At the r2SCAN meta-GGA level, BaSrTiSnO6 (F-43m) (remark: doubtful: the cell and its end members may not have kept one structure) shows an alloy formation enthalpy from the Fm-3m parent compounds Ba2TiSnO6 and Sr2TiSnO6 of 5.776 meV per atom.